DFT results

r²SCAN+rVV10 gives a free-standing (-111) film of 5 cation layers cut from monoclinic (P21/c) Hf0.5Zr0.5O2 (Hf and Zr in alternate planes, with 2 × (O replaced by NH) on each face per 44 Å² cell) (remark: not checked against measurements) an effective CN in cation plane 1, numbered from the surface inward and averaged over both faces of 6.0, an effective CN in cation plane 2, numbered from the surface inward and averaged over both faces of 6.8 and an effective CN in cation plane 3, numbered from the surface inward and averaged over both faces of 6.7. ωB97X-D3(BJ) predicts that gaseous PtBr(CO)⁺ (singlet, cation of: bromo(carbonyl)platinum) has a Pt-Br internuclear distance of 2.299 Å, a Pt-C internuclear distance of 1.838 Å and an angle between the Pt–Br and Pt–C bonds of 92 deg. transition-state theory on HSE06-D3(BJ)//r²SCAN+rVV10 predicts that the reaction N-H* + HfCp(OMe)3 → N-Hf(C5H5)(OMe)2* + MeOH (HfCp(OMe)3 = (cyclopentadienyl)trimethoxohafnium) on amorphous Si3N4 with 4.3 NH2 and 4.3 NH per nm² (1.16 nm² cell, gas at 10 Pa) (remark: r2SCAN+rVV10 missed its lab check on sticking probabilities; its edge-sharing tetrahedra may be unusually reactive; one patch of a glass that a learned potential made; the slab has a lower form) has a log10 of the net rate per site in s⁻¹ at 150 °C, ignoring competing reactions of 2.1, a log10 of the net rate per site in s⁻¹ at 250 °C, ignoring competing reactions of 0.7, a log10 of the net rate per site in s⁻¹ at 350 °C, ignoring competing reactions of -0.3 and a log10 of the net rate per site in s⁻¹ at 450 °C, ignoring competing reactions of -1.0. HSE06 ΔSCF on r²SCAN+rVV10 geometries predicts that an N atom (bonded to 2 C and Zr; accepting an H bond from O; one of 3 alike) of intact adsorbed Zr(NMe2)4 on a-InGaZnO4 with OH coverage of 6.9 nm⁻² (at a coverage of 0.86/nm²) (remark: its lab check passed, but had no case like this; one small patch, and a learned potential made the glass; the surface is metastable, as it has a lower form; at best metastable, as a reacted form is lower) has a N 1s binding energy (referenced to the vacuum level of the adsorbate-free surface, calibrated to one measured line) of 402.72 eV. HSE gives a phosphorus dopant on a boron site (P_B) in zinc-blende BAs (neutral charge state) (remark: rough, as its electronic state depends on the k-points) a d_P–As (4 nearest As) of 2.34 Å. optB88-vdW//rev-vdW-DF2 gives CHCO on the (211) surface of rhodium (remark: the same calculation in rev-vdW-DF2 missed its lab check) a formation energy relative to CH4(g), H2O(g) and H2(g) of 1.96 eV. r²SCAN gives an O atom (bonded to 2 Al at 1.81 Å and 1 W at 2.12 Å; 2.1 Å into the amorphous Al2O3 from the electrode's outer plane) in a stack of amorphous Al2O3 film between (110)-oriented tungsten electrodes (remark: one small model of the interface; the stack has a lower, rebuilt form) a ground-state QTAIM charge of O of -1.59 e and a number of extra electrons on the core-ionised atom in bands within approximately 1 eV of the Fermi level of -0.03. PBE0-D3(BJ)//ωB97X-D3(BJ) predicts that the gas-phase silylation MoO2Cl2 + Si2H6 → MoO2(SiH3)Cl + SiH3Cl (remark: not checked against measurements; DFT didn't confirm the whole path; part of the path wasn't followed, so the barrier may be higher) has an enthalpy of activation at 298 K measured from the separated reactants along the singlet path of 120.6 kJ/mol. ωB97X-D3(BJ) gives the TS of the ligand exchange TiI4(g) + Al(CH3)3(g) → Ti(CH3)I3(g) + Al(CH3)2I(g) (step 1 of 2 on the singlet surface) an imaginary frequency magnitude of 78 cm-1 and a net charge of the first reactant fragment from Hirshfeld population analysis of 0.22 e. ωB97M-V/SMD//B3LYP-D4 gives the first transition state in the aqueous cleavage of the Ge-H bond of GeH(SiH3)(OH)-H (a cluster model of SiGe) by HF2⁻ (3 further explicit waters, etchant at 1 mol/L, associative path; at this point: Ge-F forms and 2 H transfers) a Ge-H Wiberg bond order (bond to the leaving group) of 0.93, a charge of the central Ge in Knizia's intrinsic atomic orbital scheme of 0.64 e, an IAO atomic charge on the departing H atom of -0.11 e and a Wiberg index of the developing Ge···F bond of 0.10. ωB97X-D3(BJ) gives the transition state of the gas-phase ligand exchange SiCl(CH3)3 + AlCl3 → SiCl2(CH3)2 + Al(CH3)Cl2 (singlet path) an interatomic distance R(Si-C) of the cleaving bond of 2.58 Å, a Mayer bond order of the breaking Si–C bond of 0.34, an interatomic distance R(Al-Cl) of the cleaving bond of 2.23 Å, a Mayer bond order of the breaking Al–Cl bond of 0.72, a d(Si–Cl) of the forming bond of 2.42 Å and a Mayer bond index for the forming Si-Cl bond of 0.55. r²SCAN with HSE06 band edges predicts that manganese at an interstitial site (Mn_i) in rutile SnO2 [P42/mnm] (at the chemical-potential limit giving the lowest formation energy, Δμ(Mn) = -1.28 eV (elemental reference)) (remark: a lower state may be missing; an unsure finite-size correction; not checked against measurements) has an E_form at the VBM (q = +4) of -6.17 eV, an E_form at the VBM (q = +3) of -5.19 eV and a formation energy ΔE_f with the Fermi level at the center of the bandgap of -0.91 eV. HSE06 on r²SCAN geometries gives a Ga atom (bonded to 5 O at 1.85 to 2.09 Å) in amorphous In-Ga-O with In:Ga = 3:1 (sample 3, generated by quenching, no defect introduced) (remark: such values missed their lab check; a learned potential made the glass) a C_Q (e²qQ/h) of ⁷¹Ga of -28.7 MHz. HSE gives substitutional F at the O site in orthorhombic Hf0.5Zr0.5O2 between TiN(111) electrodes with an excess of 5.6 O per nm² (site bound to 2 Hf and 1 Zr in the o-Hf0.5Zr0.5O2 layer, 7.1 Å away from the electrode's terminating plane at interface 1, defect density 6.3 × 10¹³ cm⁻²) (remark: one site in one model; includes a false magnetism of the electrode) a defect charge state in electronic equilibrium with the electrode of 0.00 e, a Bader charge transfer from defect to electrode, in electrons gained by the electrode of 0.00, a shortest bond length of the F atom, to Hf of 2.14 Å and a QTAIM atomic charge of F of -0.82 e. r²SCAN predicts that the recoil ejection of Ge from the surface of bare Si0.5Ge0.5(100), with buckled dimers (p(2×2)) (kick 25° from the outward normal at a random open azimuth to the Ge atom, which has 2 Ge-Ge and 1 Ge-Si bonds to the surface and is outermost, 1.22 nm² cell at 0 K) (remark: Bader's method divides the host's own bonds unreliably) has a net atomic charge from Bader analysis of the Ge atom about to be kicked of 0.06 e, a mean Bader charge on the bonded Ge neighbors before the kick of -0.21 e and a mean Bader charge on the bonded Si neighbors before the kick of 0.03 e. r²SCAN predicts that an O atom (bonded to 1 In, 1 Ga and 1 Zn; 2.68 Å from the defect) at interstitial H (charge -1; as H on metal; nearest metals In at 1.8 Å, In at 2.0 Å, In at 3.0 Å, Ga at 3.0 Å and Zn at 3.2 Å) in amorphous 2:1:2 indium-gallium-zinc oxide (remark: not checked against measurements; a learned potential made the glass; usually not the lowest form at this charge; without the cell's charged background, about 0.2 eV higher per unit of positive charge; with the core hole its sign may differ) has an initial-state O 1s core-level shift (CLS) from the mean O binding energy in the defect-free film of -0.57 eV and an O 1s binding energy shift without final-state effects, relative to the same atom in the absence of the defect of -0.07 eV.